W(CO)6 on bare NiSi(010), Miller indices referred to the Pnma cell with b as the short axis, coverage 0.89 per nm², intact; rev-vdW-DF2 (remark: not checked against measurements; the thin slab distorts; the surface is metastable, as it has a lower form; a bond of the surface opens); adsorption energy (negative if bound) -1.57 eV
polar orthorhombic (Pca21) ZrO2 with N on 3.12% of the anion sites and compensating vacancies on 1.56% of the O sites, (111) film at 0% biaxial strain, Zr32O61N2 cell, single domain, axis 1 the long one and 3 along the polarization as counted from fluorite; GGA-PBEsol (remark: not checked against measurements); stiffness matrix element C44 77 GPa; stiffness matrix element C55 79 GPa; stiffness matrix element C66 110 GPa
otherwise clean Si(001)-2×1, strained by −3.0% in its plane, reaction SiH2Cl* → SiHCl* + H* (decomposition of an adsorbed fragment; the group's H moves to a surface Si atom that is two bonds from its site, and its Si atom bonds to a surface Si atom that is two bonds from its site) at the two atoms of one dimer (Si-SiH2Cl and Si-Cl), 2.22 nm² cell; rev-vdW-DF2//r2SCAN+rVV10 (remark: not checked against measurements; a state with two lone dangling bonds may have a lower, spin-polarized form); E_rxn -0.40 eV
H/4H-SiC(0001) (one H on every first-layer Si), reaction Mo(CO)6 → Mo(CO)5* + CO, 0.98 nm² cell; ωB97M-V//r2SCAN+rVV10 (remark: not checked against measurements; on the hexagonally stacked one of this polytype's two terraces); reaction energy to the adsorbed products, relative to the separated reactants 0.47 eV; reaction energy from the separated reactants to the separated products 0.63 eV; by-product desorption energy 0.17 eV
a free-standing (100) film of 6 cation layers cut from polar orthorhombic (Pca21) Hf0.5Zr0.5O2, polar axis c, Hf and Zr in alternate planes, with 1 HF taken up on each face per 26 Å² cell; r2SCAN+rVV10 (remark: not checked against measurements); surface stress along the 5.04 Å cell edge (tensile positive) 0.13 N/m; surface stress ⊥ 5.04 Å cell edge (+ tensile, − compressive) -0.01 N/m; absolute value of the shear surface stress τxy with x parallel to the 5.04 Å lattice vector 2.11 N/m
clean (0001) facet of Ru, (1-ethyl-1,4-cyclohexadiene)(ethylbenzene)ruthenium adsorbed on a full inhibitor layer of butanal (bound by butanal → C4H7O* + ½ H2; 3.8 per nm²), less one molecule per cell,, 1.57 nm² cell; optB88-vdW//r2SCAN+rVV10 (remark: not checked against measurements); non-dissociative adsorption energy (negative if bound) -1.10 eV
first transition state in the aqueous cleavage of the Ge-N bond of Ge(OH)3-NHGeH3 (a cluster model of germanium oxynitride) by acid hydrolysis with H3O⁺, 3 further explicit waters, etchant at 1 mol/L, associative path; at this point: Ge-O forms; ωB97M-V/SMD//B3LYP-D4; Ge-N Wiberg bond order (bond to the leaving group) 0.62; IAO-derived charge of the germanium center 1.74 e; IAO charge on the leaving N -0.86 e; WBI(Ge–O, forming) 0.08
C2H5 adlayer on the W(110) surface, 1.14 nm² cell; optB88-vdW//rev-vdW-DF2 (remark: a forced packing, past saturation); mean formation energy per adsorbate at 9.7 per nm², against CH4(g) and H2(g) 1.63 eV; mean formation energy per adsorbate at 10.5 per nm², against CH4(g) and H2(g) 1.91 eV
low-density amorphous structure of InGaZnO4 at 4.75 grams per cubic centimetre, O atom (neighbours Ga at 1.84 Å (which has 4 O), In at 2.17 Å (5 O), In at 2.27 Å (4 O); 3.09 Å from the defect) at an O vacancy (charge +1; the missing O was bonded to 3 In and 1 Ga; nearest metals In at 2.0 Å, In at 2.3 Å, In at 2.5 Å, Ga at 2.7 Å and Zn at 3.5 Å); LAK on r2SCAN geometries (remark: a learned potential made the glass; this form is never the stable one in HSE06); site-projected s spin magnetisation (PAW sphere) 0.010 electrons; np↑ − np↓ within the atomic PAW sphere 0.056 electrons
aniline adsorbed on amorphous Al2O3 with 7.2 OH per nm², coverage 0.90 per nm², intact; RPBE-D3//r2SCAN+rVV10 (remark: not checked against measurements; one small patch, and a learned potential made the glass; the surface is metastable, as it has a lower form); adsorption energy (negative if bound) -1.39 eV
Mo [Im-3m], Ti-H pair (Ti on Mo's site and interstitial H), 108-site supercell, 1.83 Å apart, sharing 2 host neighbours, H beside 3 Mo; r²SCAN (remark: not checked against measurements); Eb (positive if bound) 0.245 eV
amorphous HfO2 with 6.7 OH per nm², reaction O-H* + Hf(MeCp)2Me(OMe) → O-Hf(MeCp)2(OMe)* + CH4 (Hf(MeCp)2Me(OMe) = methoxo(methyl)bis(methylcyclopentadienyl)hafnium) at a full inhibitor layer of acetylacetone (enol) (bound by Hacac + OH* → C5H7O2* + H2O; 3.3 per nm²), 1.19 nm² cell; rev-vdW-DF2//r2SCAN+rVV10 (remark: not checked against measurements; a higher saddle may lie on the way; a spectator ligand has slipped on or left its metal; a surface atom is drawn up, over an unknown barrier; an unconfirmed saddle; one patch of a glass that a learned potential made); energy of the transition state with respect to the separated reactants 2.12 eV; energy barrier with respect to the adsorbed state 2.79 eV; change in transition-state energy on inhibition, inhibited minus uninhibited, most favourable site on each surface 2.52 eV
cleavage of nitrogen from surface-bound HCN, with CH and N both staying adsorbed, on C54-TiSi2(111) terminated by silicon; optB88-vdW//rev-vdW-DF2 (remark: not checked against measurements); reaction energy with each species adsorbed separately -0.78 eV
OH-terminated amorphous SiO2 (4.1 OH nm⁻²), reaction Ru(PhEt)(Et-chd) → Ru(PhEt)* + Et-chd (Ru(PhEt)(Et-chd) = (1-ethyl-1,4-cyclohexadiene)(ethylbenzene)ruthenium) at a full inhibitor layer of acetic acid (bound by AcOH + OH* → C2H3O2* + H2O; 3.4 per nm²), 1.45 nm² cell, gas at 10 Pa; transition-state theory on HSE06-D3(BJ)//r2SCAN+rVV10 (remark: not checked against measurements; from a constrained structure, not a true saddle; one patch of a glass that a learned potential made; the constraint may raise the top; the slab has a lower form; the true top may be higher; with estimated vibrations); log10 k_fwd (k_fwd in s⁻¹, adsorbed reactant) at 250 °C -16.0
bare TiN(100) versus amorphous SiO2 with 4.1 OH per nm², initial uptake of bis(ethylbenzene)molybdenum after the inhibitor pyridine (100 Pa; a layer with a one-molecule gap in each cell wherever it stays), precursor at 10 Pa; transition-state theory on optB88-vdW//r2SCAN+rVV10 (no better than guessing on published processes) (remark: r2SCAN+rVV10 missed its lab check on sticking probabilities; first steps on ideal surfaces, not a film's selectivity; one patch of a glass that a learned potential made; the limits are for a further step that takes 1 s or no time; the slab has a lower form; this approach missed its lab check on selectivity; uptake on SiO2 is rough; uptake on TiN(100) is rough); lower bound on log₁₀(r_TiN(100)/r_SiO2) at 150 °C -20.3; lower bound on log₁₀(r_TiN(100)/r_SiO2) at 250 °C -15.5; lower bound on log₁₀(r_TiN(100)/r_SiO2) at 350 °C -13.0; upper limit of the base-10 logarithm of the uptake rate on TiN(100) relative to SiO2 at 150 °C -17.1; upper limit of the base-10 logarithm of the uptake rate on TiN(100) relative to SiO2 at 250 °C -11.2; upper limit of the base-10 logarithm of the uptake rate on TiN(100) relative to SiO2 at 350 °C -7.1
borophosphosilicate glass with three B and two P to 14 Si (modelled as Si28B6P4O75), one triplet O2 molecule; transition-state theory on rev-vdW-DF2 on r2SCAN+rVV10 geometries (remark: not checked against measurements; the glass is a bond-switching model; the search can miss sites where the gas takes an electron or reacts; uncertain by an order of magnitude or more; a real film may be far more permeable); 5-cell median of log₁₀ permeability at 25 °C in the dilute limit, with permeability in mol·m/(m²·s·Pa) -26.1; 5-cell median of log₁₀ permeability at 200 °C in the dilute limit, with permeability in mol·m/(m²·s·Pa) -22.0; 5-cell median of log₁₀ permeability at 400 °C in the dilute limit, with permeability in mol·m/(m²·s·Pa) -19.8; 5-cell median of log₁₀ permeability at 900 °C in the dilute limit, with permeability in mol·m/(m²·s·Pa) -17.5